Computed values

free-standing HfO2 slab (parent phase: polar orthorhombic Pca21, orientation: (111), cation layers: 5), polarization along c, per 45 Å² cell: 2 H2O on each side, 1 H⁺ removed from the positive side and added to the negative side
functional: r²SCAN+rVV10
remark: not checked against measurements
change from the bulk in the spacing between cation layers 1 and 2 (counted from the polarization's positive face): 0.1 %
change from the bulk in the spacing between cation layers 2 and 3 (counted from the polarization's positive face): -0.2 %
change from the bulk in the spacing between cation layers 3 and 4 (counted from the polarization's positive face): 0.0 %
change from the bulk in the spacing between cation layers 4 and 5 (counted from the polarization's positive face): 0.0 %